[r2SCAN] In(IO3)3 in P63: maximum phonon frequency = 850 1/cm, highest LO phonon frequency at Γ = 850 1/cm, ⟨ωph⟩ = 342 1/cm, Debye temperature θD from the average phonon frequency = 656 K, max. phononic bandgap width = 207 1/cm, zero-point vibrational energy = 63.6 meV per atom